Calculated properties

Formula  Space group  System  Method  Remark  Calculated band gap [eV]
hexagonal MoWTe4  P-6m2  ε_biax = -1.5% in the (0001) plane  rev-vdW-DF2  -  0.68
rhombohedral Ga7Te10  R32  P = 2 GPa  DFT (PBEsol)  -  0.70
orthorhombic HfTaCN  Pmm2  -  HSE06 hybrid DFT  -  0.00
orthorhombic Ti2VNbSi4  Pmmm  -  DFT (PBEsol)  -  0.00
trigonal MoWS3Se  P3m1  ε_biax = +3% in the (0001) plane  DFT (PBE)  -  0.48
orthorhombic VScSi2  Pmn21  -  DFT-LDA  -  0.00
CeN2  Fm-3m  at 6 GPa  DFT (PBE)  -  0.00
tetragonal WHfO5  I4mm  -  DFT (PBE)  -  1.55
Cd2GeSiO6  R3  +2.4% uniaxial strain along [0001], other dimensions held  HSE06 hybrid DFT  -  3.54
HfC  P63mc  -0.5% biaxial strain in the (0001) plane  PBE0@PBE  -  2.12
cubic rubidium germanium iodide  -  -  DFT-LDA  -  0.44
Zr2Nb3N5  R-3m  on the lattice of Ru2Nb3N5  DFT (PBE)  -  0.00
orthorhombic TiZrSr2O6  Amm2  initial space group Cm  DFT-LDA  -  2.80
Fe2CoNi  Cm  -  DFT (PBEsol)  -  0.00
tetragonal Ba2SbI  P4/mmm  -  DFT-LDA  -  0.00
tetragonal SrFe2As2 (Sr-122)  I4/mmm  -  WC  doubtful  0.00